crystal & space group & case & theory & remark & result \\
\hline
Y$_4$ScCu$_5$(110) slab & P4/mmm & thickness t = 4.8 Å & r2SCAN meta-GGA & - & surface energy 1.17 J/m² \\
MgAg$_2$I$_4$ & I$\bar{4}$2m & - & r²SCAN+D3(BJ) & - & calculated band gap 2.84 eV \\
RbKMgH$_4$(100) slab & I4mm & thickness t = 6.1 Å & sX-LDA & - & ionization energy 3.89 eV \\
GaSi2GeC3N & Pm & - & r2SCAN meta-GGA & - & hole mass (harmonic mean over directions) 0.554 m_e; shear modulus (Hill average) 167.2 GPa; Young's modulus (Hill average) 396.8 GPa; energy of mixing from GaSi3C3N and GaGe3C3N in the Pm structure -13.46 meV/atom; Poisson's ratio (Hill average) 0.187; Vickers hardness (empirical estimate) 25.25 GPa \\
CoRhAs$_2$P$_2$ & Pc & - & MACE-MPA-0 (machine-learned potential) & - & bulk modulus 161 GPa \\
Y2IrRh & Fm-3m & Pt substituting for Ir, 1 in 8 & r2SCAN meta-GGA & - & density of states within about 0.4 eV of the Fermi level 0.384 states/eV per atom \\
CoAsO$_4$(110) slab & Imma & thickness t = 8.0 Å & HSE06 hybrid DFT & - & electron affinity 4.25 eV \\
La2NiTiO6 & P21/c & (010) surface, 5.5 Å film & WC & - & electron affinity 3.69 eV \\
Sc$_5$PdGa$_4$(110) slab & P4/mmm & thickness t = 9.4 Å & HSE06 hybrid DFT & - & density of states within about 0.2 eV of the Fermi level 0.561 states/eV per atom \\
Y$_3$LuW$_4$N$_{12}$ & C2 & - & HSE06 hybrid DFT & - & calculated band gap 3.32 eV \\
HfMoSi$_4$(110) slab & P4/mmm & thickness t = 9.1 Å & HSE06 hybrid DFT & doubtful: it includes the strain energy of another functional's geometry & surface energy 1.95 J/m² \\
anticotunnite Mg$_2$Si & - & lead dopant on a magnesium site (12-fold site), 1/16 substitution & DFT (PBEsol) & - & substitution energy 1.18 eV \\
Fe$_2$Ni$_7$(0001) slab & P$\bar{3}$1m & thickness t = 12.0 Å & HSE06 hybrid DFT & doubtful: the cells may be in different spin or electronic states, so their differences needn't come from the stated change & density of states within about 0.2 eV of the Fermi level 0.312 states/eV per atom; spin polarisation near the Fermi level -27.64 % \\
Ni$_5$Ag$_3$ & Cmmm & - & PET-OMat-S (machine-learned potential) & - & formation energy 0.27 eV per atom \\
TiRhZn & P$\bar{3}$m1 & hafnium dopant on a titanium site, 1/12 substitution & DFT (PBEsol) & - & density of states within about 0.4 eV of the Fermi level 0.570 states/eV per atom \\
Mn4ZnGaC2 & P-6m2 & neutral Mn-on-Ga antisite, 32-atom cell, from the pure elements & PET-OMat-S (machine-learned potential) & - & formation energy 0.94 eV \\
Cr23C6-type Co$_{23}$B$_6$ & - & arsenic dopant on a cobalt site (next to 3 B), 1/23 substitution & PBEsol+DMFT & - & largest lasting moment of a d shell in the paramagnet 1.321 μB; largest instantaneous moment of a d shell 1.810 μB \\
HgPo & P3$_1$21 & cadmium dopant on a mercury site, 16.7% Cd doping & DFT-LDA & - & calculated gap between filled and empty levels 0.000 eV \\
Pt$_2$Ge & P31m & gold dopant on a platinum site (11-fold site), 1/18 substitution & BLYP & - & density of states within about 0.4 eV of the Fermi level 0.183 states/eV per atom \\
Rb$_3$AuSn$_4$(100) slab & Pmmn & thickness t = 17.7 Å & HISS & - & ionization energy 3.38 eV \\
SiC & - & phosphorus dopant on a silicon site in a sheet, 4.17% P doping & WC & - & net spin moment of the cell 0.998 μB; largest spin moment on one atom 0.168 μB \\
Ge$_9$C & R3m & - & DFT (PBEsol) & without LO-TO splitting & highest zone-center phonon 620 cm⁻¹ \\
Nb5Mo4 & P-3m1 & - & PET-MAD-S 1.6 (machine-learned potential) & - & volume 17.1 Å³ per atom \\
CoPtNi$_2$ & I$\bar{4}$m2 & - & DFT-LDA & - & magnetic moment 0.82 μB per atom \\